First-principles data

Crystal	Space group	Case	Theory	Result
Ir2CoRuSi8	P2/m	keeping the RuCoNi2Si8 lattice	DFT-PBE	DOS near E_F (about ±0.4 eV) 0.388 states/eV per atom
Mo2WNbS8	Pmm2	-	DFT-r2SCAN	DOS near E_F (about ±0.4 eV) 0.230 states/eV per atom
TiZrMoHfO8	P2	-	DFT (LDA)	DOS near E_F (about ±0.4 eV) 0.365 states/eV per atom; spin polarization near E_F 62.73 %; maximum atom-resolved spin moment 1.290 Bohr magnetons
VNb3C3Si	P3m1	-	DFT-r2SCAN	DOS near E_F (about ±0.4 eV) 0.474 states/eV per atom
Hf6CN5	P-3m1	-	DFT (LDA)	DOS near E_F (about ±0.4 eV) 0.275 states/eV per atom
VTaTi2Si8	C222	-	rev-vdW-DF2	DOS near E_F (about ±0.4 eV) 0.325 states/eV per atom
AlNbHfC	P-3m1	P-3m1-type order, 0% pairs of dissimilar atoms	AM05	DOS near E_F (about ±0.4 eV) 0.352 states/eV per atom
NbZr3Hf2N6	P3m1	-	DFT-PBE	DOS near E_F (about ±0.4 eV) 0.293 states/eV per atom